HfZrO4 [#7], V_O-H_i associate, on the O sublattice with 1 Hf and 2 Zr neighbours, average bond length 2.11 Å, total magnetization 0 μB for q = +1 and 1 μB for q = 0 / DD-r2SCAN (remark: one charge is never the lowest (negative U); from an extrapolated curve; such barriers missed their lab check, and real ones can be far lower) / classical e⁻ capture barrier (CCD curve crossing, q_initial = +1) 0.01 eV
amorphous hydrogenated silicon with 10 at.% hydrogen content (simulated as H12Si108), one Xe atom, at one cell's bottleneck, in a ring of 15 Si atoms, centred 1.26 Å from the nearest atom of the undisturbed glass, closest contact Xe to H 2.64 Å / r2SCAN+rVV10 (remark: not checked against measurements; a learned potential made the glass) / overall permeation barrier along the optimal minimum-energy path (MEP) through the glass, referenced to the isolated gas species 4.63 eV / migration energy E_m (deepest site to the peak of the lowest-barrier path across the glass) 3.19 eV / zero-point energy correction to the permeation barrier 0.01 eV